Calculated properties

compound & space group & case & functional & calculated band gap E$_{g}$ [eV] \\
\hline
Co3 Ga4 Pt1 & #146 & spin-unpolarized & PBEsol & 0.00 \\